formula & symmetry & case & functional & remark & transition level above valence band (+3/+2) [eV] & transition level below conduction band (+3/+2) [eV] \\
\hline
alpha-Al2O3 & R-3c & tellurium-on-oxygen substitution (TeO), spin state with total moment 1 μB for defect charge +3 and 0 μB for defect charge +2, metastable form of the defect at charge +3 & HISS & one charge is never the lowest (negative U); this method missed its lab check & 2.63 & 6.81 \\